Computed values

* copper tin gallium oxide CuSn$_{2}$GaO$_{4}$ (C2/m), under uniaxial strain of +1% in the [001] direction: PBEsol E(ε) − E(0) 0.733 meV per atom, axial stress under uniaxial loading (tensile positive) 1.694 GPa
* CsK3AuCl3 (Pm-3m), -1.5% biaxial strain in the (111) plane: PBEsol E(ε) − E(0) 0.983 meV per atom, average in-plane stress (σ$_{xx}$ + σ$_{yy}$)/2 (tensile > 0) -0.300 GPa